With r2SCAN, we obtain for La3Si5 [#63] a mean ε2 over 800–2500 nm (interband only, no Drude term) of 32.
Calculations on Ag2RuSc2 [#139] with r2SCAN yield a mean ε2 over 800–2500 nm (interband only, no Drude term) of 33.
With r2SCAN, we obtain for Rh2MoZr3 [#123] a mean ε2 over 800–2500 nm (interband only, no Drude term) of 48.
With r2SCAN, we obtain for Zr5In3Se [P63/mcm] a mean ε2 over 800–2500 nm (interband only, no Drude term) of 30.
Calculations on Zn3MnZr4 [#123] with r2SCAN yield a mean ε2 over 800–2500 nm (interband only, no Drude term) of 34.
With r2SCAN, we obtain for Pt2Ir2La2P3 [#119] a mean ε2 over 800–2500 nm (interband only, no Drude term) of 15.
Calculations on Y2ScIr4Ga3 [P-4m2] with r2SCAN yield a mean ε2 over 800–2500 nm (interband only, no Drude term) of 26.
Calculations on PdRh6Ti5 [#71] with r2SCAN yield a mean ε2 over 800–2500 nm (interband only, no Drude term) of 38.
Calculations on RuNiTi4 [#123] with r2SCAN yield a mean ε2 over 800–2500 nm (interband only, no Drude term) of 39.
With r2SCAN, we obtain for RhRu2ZrB [#123] a mean ε2 over 800–2500 nm (interband only, no Drude term) of 19.
Calculations on Fe2ScBP [#107] with r2SCAN yield a mean ε2 over 800–2500 nm (interband only, no Drude term) of 29.
Calculations on Sc6RuZn5 [Cmmm] with r2SCAN yield a mean ε2 over 800–2500 nm (interband only, no Drude term) of 19.
Calculations on Al6AuSr [#123] with r2SCAN yield a mean ε2 over 800–2500 nm (interband only, no Drude term) of 28.
With r2SCAN, we obtain for BaNiAs2 [Fmm2] a mean ε2 over 800–2500 nm (interband only, no Drude term) of 16.
With r2SCAN, we obtain for AlCuNiHf [#187] a mean ε2 over 800–2500 nm (interband only, no Drude term) of 31.
With r2SCAN, we obtain for Ga9Sc2Y [#123] a mean ε2 over 800–2500 nm (interband only, no Drude term) of 29.
Calculations on NiTaP2 [#62] with r2SCAN yield a mean ε2 over 800–2500 nm (interband only, no Drude term) of 35.
With r2SCAN, we obtain for Mg5Ge2Bi2 [#64] a mean ε2 over 800–2500 nm (interband only, no Drude term) of 27.
With r2SCAN, we obtain for LaCoZnGa2 [P4/mmm] a mean ε2 over 800–2500 nm (interband only, no Drude term) of 29.
With r2SCAN, we obtain for Ga5Rh4Ru [#123] a mean ε2 over 800–2500 nm (interband only, no Drude term) of 23.
Calculations on Mg2Ag3Au3 [Immm] with r2SCAN yield a mean ε2 over 800–2500 nm (interband only, no Drude term) of 44.
With r2SCAN, we obtain for Ni3Mo [#59] a mean ε2 over 800–2500 nm (interband only, no Drude term) of 45.
With r2SCAN, we obtain for Ga3IrY3 [#12] a mean ε2 over 800–2500 nm (interband only, no Drude term) of 32.
With r2SCAN+rVV10, we obtain for Pt2Sr3Sb3 [#63] a mean ε2 over 800–2500 nm (interband only, no Drude term) of 14.